Ba₃SiO₅ (tribarium silicate) (I4/mcm) | r²SCAN | depth of the self-trapped hole's level 1.26 eV | hole self-trapping energy 0.50 eV | depth of the level of a hole self-trapped on O 1.26 eV
Ag1 Cu1 In2 Se4 (I-4) | r²SCAN+rVV10 | magnetic moment 0.00 μB per atom
Cu18 Na1 P18 Sr17 (P-3m1), (01-11) slab | r²SCAN | surface energy 1.00 J/m²
Rh1 Ta3 (Pm-3n), (310) slab | r²SCAN | surface energy 3.08 J/m²